Q: What does transition-state theory on optB88-vdW//r2SCAN+rVV10 give for tricarbonyl(trimethylenemethane)ruthenium adsorbed on clean a-HfO2 surface (surface cell area 1.19 nm²) (remark: not checked against measurements; one patch of a glass that a learned potential made; the adsorbed molecule has a nearly broken bond)?
A: The Arrhenius activation energy of molecular desorption at 250 °C is 1.05 eV, the log10(k_des/s⁻¹) for molecular desorption at 150 °C is 6.0, the log10(k_des/s⁻¹) for molecular desorption at 250 °C is 8.4, the log10(k_des/s⁻¹) for molecular desorption at 350 °C is 10.0 and the log10(k_des/s⁻¹) for molecular desorption at 450 °C is 11.2.

Task: estimate the transition-state theory on optB88-vdW//r2SCAN+rVV10 result for H2O adsorbed on a full inhibitor layer of butanoic acid (bound by nPrCOOH + OH* → C4H7O2* + H2O; 3.4 per nm²) on a-SiO2 with a surface OH coverage of 4.1 per nm² (surface cell area 1.45 nm²) (remark: r2SCAN+rVV10 missed its lab check on layers' densities and losses; one patch of a glass that a learned potential made; the slab has a lower form).
Answer: Arrhenius activation energy of molecular desorption at 250 °C 0.39 eV, log10(k_des/s⁻¹) for molecular desorption at 150 °C 11.3, log10(k_des/s⁻¹) for molecular desorption at 250 °C 12.3 and log10(k_des/s⁻¹) for molecular desorption at 350 °C 12.9